Simulation summary

At the DFT (r2SCAN) level, a Zn2TeSe(110) slab (P-4m2) shows a surface energy of 0.5 J/m2.
At the r2SCAN+rVV10 level, the (001) surface of AgCuZnSiTe4 (I-4) (remark: may be polar) shows a surface energy of 1.0 J/m2.
According to DFT (r2SCAN), a Cu5Au4Al(101) slab (P-1) has a surface energy of 1.2 J/m2.
According to DFT (r2SCAN), the (100) surface of ZnBeTe2 (P-4m2) has a surface energy of 0.4 J/m2.